Simulation summary

Zn<sub>12</sub>Ru<sub>3</sub>Fe in Amm2 / HSE12s (remark: doubtful: it includes the strain energy of another functional's geometry) / mixing energy relative to RuZn<sub>3</sub> and FeZn<sub>3</sub> in the I4/mmm structure: -51.59 meV/atom